Simulation summary

According to DFT (PBEsol), Mn2SiSe4 (I-42m, no. 121) has a conduction-band effective mass of 1.13 m₀. At the hybrid DFT (HSE06) level, IrN2 (P21/c) (-0.5% uniaxial strain along [010]) shows a conduction-band effective mass of 1.43 m₀. At the mBEEF level, CaBi2HfO6 (P-6m2) shows a conduction-band effective mass of 0.71 m₀. At the rVV10 level, C8H8Br4 (P2_1/c, no. 14) (under 0.5 GPa pressure) (remark: doubtful) shows a conduction-band effective mass of 2.25 m₀. At the DFT (r2SCAN) level, Li3SbS3 (R-3) (+2% biaxial strain in the (0001) plane, other dimensions held) shows a conduction-band effective mass of 1.01 m₀. At the HSE06+D3(BJ) level, C10H20MgO12 (P-1, no. 2) (under 1 GPa pressure) shows a conduction-band effective mass of 1.92 m₀. At the mBJ level, C7H7ClO4 (P-1, no. 2) (under 2 GPa pressure) (remark: doubtful) shows a conduction-band effective mass of 6.55 m₀. According to rev-vdW-DF2, SrGe2I6 (C2/m, no. 12) (ε_biax = +2% in the (001) plane, all other strains zero) has a conduction-band effective mass of 0.50 m₀. At the rev-vdW-DF2 level, S (P3_221, no. 154) (biaxially strained by +3% in the (11-20) plane) (remark: doubtful: it relaxed to a cell whose proportions differ from the given one's by over 8%) shows a conduction-band effective mass of 0.53 m₀. At the DFT (LDA) level, KSrBi (P4/nmm, no. 129) shows a conduction-band effective mass of 0.16 m₀. According to rVV10, Al2Te2ClBr (Cm, no. 8) has a conduction-band effective mass of 0.33 m₀. According to GLLB-SC, Pb5SnTe6 (C2/m, no. 12) (remark: doubtful) has a conduction-band effective mass of 0.15 m₀. According to r2SCAN+rVV10, In2Zn2O5 (P-3m1, no. 164) (in the unit cell of Sc2Zn2O5) has a conduction-band effective mass of 0.23 m₀. At the MGGAC level, RbBrF2 (R-3m, no. 166) (in the unit cell of CsBrF2) shows a conduction-band effective mass of 1.26 m₀. According to DFT (r2SCAN), Al2B4As3PSb2 (Cm) (remark: doubtful) has a conduction-band effective mass of 0.17 m₀. At the N12 level, Ba8Te3SeH8 (C2/m, no. 12) shows a conduction-band effective mass of 0.45 m₀. At the N12-SX level, BN (Fmm2) (+3% shear strain between [100] and [010]) shows a conduction-band effective mass of 0.46 m₀. According to DFT (PBEsol), CsRbAgBi (P2_1/m, no. 11) has a conduction-band effective mass of 0.18 m₀. According to DFT (PBEsol), Ga4PAsSb2 (I-42m) (remark: doubtful: the gap is so narrow that the bands may be inverted) has a conduction-band effective mass of 0.02 m₀. At the r2SCAN+rVV10 level, Ge4SeTe3 (Pm) (-0.8% uniaxial strain along [100]) (remark: doubtful: the cells may differ in a second way, such as a distortion that only some of them made, so their differences needn't come from the stated change) shows a conduction-band effective mass of 0.15 m₀. At the r2SCAN+D3(BJ) level, Mg2CuGaSe4 (I-4) shows a conduction-band effective mass of 0.18 m₀. According to DFT (PBEsol), post-perovskite Al2O3 (under 1.5 GPa pressure) has a conduction-band effective mass of 0.36 m₀. At the DFT (r2SCAN) level, SrNiO3 (P6_3mc, no. 186) (biaxially strained by -1.5% in the (11-20) plane) (remark: doubtful) shows a conduction-band effective mass of 1.41 m₀. According to DFT (LDA), C9H7N5 (P-1, no. 2) (under 1.5 GPa pressure) has a conduction-band effective mass of 2.67 m₀.